Simulation summary

## Sn3Rh9La3Si2 (P-62m, #189)
r²SCAN results
electrons per atom (filled shells, La 5d): 2.2
band centre from the Fermi level (filled shells, La 5d): -3.16 eV
electrons per atom (filled shells, La 4f): 0.2
band centre from the Fermi level (filled shells, La 4f): -2.34 eV
electrons per atom (filled shells, Rh 4d): 8.4
band centre from the Fermi level (filled shells, Rh 4d): -2.74 eV

## TaSnTe2 (P6_3/mmc, #194)
r2SCAN+rVV10 results
field gradient Vzz (Sn): 10.5 ×10²¹ V/m²
field gradient's asymmetry (Sn): 0.00
field gradient Vzz (Ta): -13.7 ×10²¹ V/m²
field gradient's asymmetry (Ta): 0.00
quadrupole coupling size (Ta): 1052 MHz
highest NQR line (Ta): 225 MHz

## Sr2AgZn3Si4 (P-4m2)
r²SCAN results
mean interband ε2 from 800 to 2500 nm: 22

## In2Pt9V (P4/mmm, #123)
r²SCAN results
largest spin moment within a sphere: 1.31 μB

## Au2Pd2Ba3Ge4 (Immm, #71)
r²SCAN results
interband ε2 (3 eV): 7.0
interband ε2 (5 eV): 6.5

## Sb4Te2Se (R-3m, #166)
r2SCAN+rVV10 results
formation energy: -0.14 eV/atom

## LuLiFr2I6 (Fm-3m, #225)
r2SCAN+rVV10 results
mean Bader charge (Fr): 0.85 e
mean Bader charge (Li): 0.91 e
mean Bader charge (Lu): 1.93 e
mean Bader charge (I): -0.76 e

## NpV2PoO8 (Cm)
r2SCAN+U results
theoretical band gap: 0.54 eV

## ZnMg4Ba (Pmma, #51)
r²SCAN results
colour CIELAB (L*): 87
colour CIELAB (a*): -1
colour CIELAB (b*): -1
colour CIELAB (C*): 1

## Ca2V2O7 (C2/m)
r2SCAN + SOC results
valence spin splitting: 0.00 meV
valence spin splitting coefficient α: 0.00 eV Å
conduction spin splitting: 0.00 meV
conduction spin splitting coefficient α: 0.00 eV Å

## Cu3Al (Pmmn)
r²SCAN results
permittivity at 633 nm (ε1): -14
permittivity at 633 nm (ε2): 5.4

## FrSiH3 (Pnma, #62)
r²SCAN results
electrons per atom (filled shells, Si 3p): 2.9
band centre from the valence band top (filled shells, Si 3p): -2.41 eV
electrons per atom (filled shells, H 1s): 1.2
band centre from the valence band top (filled shells, H 1s): -4.72 eV

## La5Ge2Se2 (Cmce, #64)
r2SCAN+rVV10 results
field gradient Vzz (Ge): 9.05 ×10²¹ V/m²
field gradient's asymmetry (Ge): 0.32
quadrupole coupling size (Ge): 42.9 MHz
highest NQR line (Ge): 7.09 MHz
field gradient Vzz (Se): -3.02 ×10²¹ V/m²
field gradient's asymmetry (Se): 0.64

## RaGa2As2O7 (R32)
r²SCAN results
field gradient Vzz (Ra): -0.72 ×10²¹ V/m²
field gradient's asymmetry (Ra): 0.00
field gradient Vzz (Ga): -4.22 ×10²¹ V/m²
field gradient's asymmetry (Ga): 0.00
quadrupole coupling size (Ga): 17.5 MHz
highest NQR line (Ga): 8.73 MHz

## K2RbAsO4 (I-42m, #121)
r²SCAN results
distance to the next valence band: 0.02 eV

## Ag3TlNa2Br6 (C2/m, #12)
HSE06 results
theoretical band gap: 3.06 eV

## CuBaP (P-6m2, #187)
r²SCAN results
mean Bader charge (Ba): 1.29 e
mean Bader charge (Cu): -0.02 e
mean Bader charge (P): -1.28 e

## Sn2Zn3Sr (C2/m, #12)
r²SCAN results
theoretical band gap with spin-orbit coupling: 0.00 eV

## IrRh3Sr2Sb4 (P-4m2, #115)
r²SCAN results
plasma frequency: 3.82 eV
rms Fermi velocity: 5.11 ×10⁵ m/s
resistivity times mean free path: 18.3 ×10⁻¹⁶ Ω m²
lowest plasma frequency: 2.26 eV
highest plasma frequency: 4.40 eV
resistivity times mean free path along best axis: 13.5 ×10⁻¹⁶ Ω m²

## YGdO2Br2 (P4mm, #99)
r2SCAN+rVV10 results
volume: 20.2 Å³/atom

## VNi2Ru (P4/mmm)
r²SCAN results
unscreened plasma energy of free electrons: 3.99 eV
least unscreened plasma energy over polarisations: 3.40 eV
lowest plasmon: 9.27 eV
plasmonic quality −ε1/ε2 at 633 nm: 0.17
sunlight absorbed by an opaque piece: 31 %
daylight through a 10 nm film: 9 %

## CH3Cl3Sn (Pnma, #62)
r2SCAN+rVV10 shifted to the HSE06 gap results
refractive index at long wavelengths: 1.73
electronic permittivity: 2.98
refractive index at 589 nm: 1.76
birefringence at long wavelengths: 0.026
birefringence at 589 nm: 0.032
Abbe number: 34

## Fe2SrOS2 (Pmmn, #59)
r²SCAN results
quadrupole coupling size (S): 5.76 MHz
highest NQR line (S): 3.04 MHz

## C2H5ClCuO4 (P2_1/c, #14)
r2SCAN+rVV10 results
site moments (Cu): 0.68 μB
site moments (Cl): 0.06 μB

## LiMgZnF6 (P42nm)
r²SCAN results
magnetic moment: 0.11 μB/atom

## C14 Mn2Pr
r²SCAN results
interband ε2 (0.5 eV): 85
interband ε2 (0.75 eV): 70
interband ε2 (1 eV): 49
interband ε2 (1.25 eV): 39
interband ε2 (1.5 eV): 29
interband ε2 (2 eV): 18

## Y5CuS4 (C2/m)
r²SCAN results
interband ε2 (0.5 eV): 53
interband ε2 (0.75 eV): 37
interband ε2 (1 eV): 32
interband ε2 (1.25 eV): 23
interband ε2 (1.5 eV): 15
interband ε2 (2 eV): 8.3

## LaTe (P6_3/mmc, #194)
r2SCAN+rVV10 results
sunlight absorbed by an opaque piece: 62 %
daylight through a 10 nm film: 68 %
width of hyperbolic range: 0.00 eV
mean interband ε2 from 800 to 2500 nm: 21

## FeBiSr2O6 (P2_1/c, #14)
r2SCAN+U results
electron density of states mass: 0.65 m_e
effective density of conduction states at 300 K: 1.3e+19 per cm³
distance to the next conduction band of its spin: 0.81 eV
hole mass: 0.83 m_e
hole density of states mass: 2.0 m_e
effective density of valence states at 300 K: 7.3e+19 per cm³

## C10H12Br4Cl2CuN2O (P-1, #2)
r2SCAN+rVV10 results
nearest neighbours (H–Br): 2.40 Å

## Zr2NbPt (Ama2)
r²SCAN results
mean Bader charge (Zr): 1.08 e
mean Bader charge (Nb): 0.29 e
mean Bader charge (Pt): -2.44 e

## Ga3In4AgBa2 (P-4m2, #115)
r²SCAN results
plasma frequency: 3.74 eV
rms Fermi velocity: 6.61 ×10⁵ m/s
resistivity times mean free path: 24.5 ×10⁻¹⁶ Ω m²
lowest plasma frequency: 2.70 eV
highest plasma frequency: 4.17 eV
resistivity times mean free path along best axis: 19.9 ×10⁻¹⁶ Ω m²